First-principles data

Compound & Symmetry & System & Method & Remark & Substitution energy [eV] \\
\hline
HfTa$_2$C$_3$ & C2/m & phosphorus dopant on a carbon site (P$_{C}$) (site 1 of 2), substitution level 1/15 & DFT (r2SCAN) & - & 1.87 \\
Na$_2$Cd$_3$S$_4$ & P$\bar{4}$3m & platinum dopant on a sodium site (Pt$_{Na}$) (site 2 of 2), substitution level 1/8 & PET-OMat-S (machine-learned potential) & - & 3.64 \\
chalcopyrite MgSiAs$_2$ & - & phosphorus dopant on an arsenic site (P$_{As}$), substitution level 1/16 & PET-OMAD-S+D3(BJ) (machine-learned potential) & - & -0.29 \\
Ti$_3$Co$_3$GeSi$_2$ & P$\bar{6}$ & antimony dopant on a silicon site (Sb$_{Si}$) (next to 3 Co and 6 Ti), substitution level 1/6 & DFT-PBE & doubtful: it includes the strain energy of another functional's geometry & 1.81 \\
MgCdS2 & R-3m & Al substituting for Cd, 1 in 7 & DFT (r2SCAN) & - & 0.30 \\
K$_2$HgO$_2$ & I4/mmm & antimony dopant on a mercury site (Sb$_{Hg}$), substitution level 1/5 & PBE+D3(BJ) & doubtful: it includes the strain energy of another functional's geometry & -0.21 \\
WN & P63mc & C substituting for N, 1 in 18 & DFT (r2SCAN) & - & 1.41 \\
GaAl & Pm & cadmium dopant on an aluminum site (Cd$_{Al}$) (next to 8 Al and 4 Ga), substitution level 1/16 & DFT (r2SCAN) & - & 0.53 \\
Nb$_3$B$_2$ & P4/mbm & chromium dopant on a niobium site (Cr$_{Nb}$) (6-fold site), substitution level 1/18 & SevenNet-l3i5 (machine-learned potential) & - & 1.69 \\
WSSe & P-3m1 & As substituting for Se, 1 in 8 & r2SCAN+D3(BJ) & - & 1.54 \\
Co4SiGe3 & R3 & Bi substituting for Si, 1 in 4 & r2SCAN+SOC & doubtful: it includes the strain energy of another functional's geometry & 3.66 \\
D03 Cu$_3$Al & - & cobalt dopant on a copper site (Co$_{Cu}$) (next to 4 Al and 4 Cu), substitution level 1/24 & DFT (LDA) & - & -0.06 \\